Simulation summary

PBEsol on HSE06 geometries gives a Fe substitutional on Si in beta-silicon carbide (3C polytype, charge +1, spin 1/2, about D2d symmetry, nucleus: Si with 4 C at 1.88 to 1.89 Å, 4.36 Å from the atom with the most spin, mean of 2 alike) (remark: the ground state is unsure; may be spin-contaminated; not a gapped ground state in this method; the isotropic part lacks core polarization) an A_iso(²⁹Si) of -0.34 MHz and an axial spin-dipolar term b of the ²⁹Si A-tensor (A∥ = a_iso + 2b) of -0.20 MHz.
HSE06 predicts that a Se–Au defect pair (Se_{Si}–Au_{Si}) in c-silicon (charge +1, spin 1, about C3v symmetry, nucleus: Si with 3 Si at 2.33 to 2.34 Å and 1 Au at 2.40 Å, 2.4 Å from the atom with the most spin, mean of 3 alike) (remark: the ground state is unsure; the isotropic part lacks core polarization) has an A_iso(²⁹Si) of -46.1 MHz and an axial spin-dipolar term b of the ²⁹Si A-tensor (A∥ = a_iso + 2b) of -15.6 MHz.